First-principles data

Formula  Space group  System  Functional  Result
V4P3S  P63/mmc, #194  treated as non-magnetic  r2SCAN  density 5.16 g/cm3; atomization energy per atom 4.90 eV per atom; electronic DOS g(E_F) 0.528 per eV per atom
Zn(NH2)2  I-42d  -  r2SCAN  hole self-trapping energy 0.68 eV; self-trapped hole level depth 1.40 eV
clausthalite (PbSe)  -  (311) surface plane  r2SCAN  E_surf 0.33 J/m^2
KIr2ZnGe2  P4/nmm, #129  -  r²SCAN+rVV10  modulus of elasticity in shear 16 GPa; E 43 GPa
SrBe3O4  P-62c  ion: Cu, by: interstitial, directions: 1  r²SCAN (on a learned potential's structures, which DFT didn't relax again where its forces were small, with any size correction from that potential's own relaxations)  migration energy E_m of Cu_i along the easiest route 1.53 eV
BaGeP2  P41212  -  HSE06  calculated band gap 1.51 eV
LaYbTiN3  C2/c, #15  -  r2SCAN  calculated band gap 0.20 eV
Sr6In2NF  I4/mmm  (112) surface  r2SCAN  electron work function 2.77 eV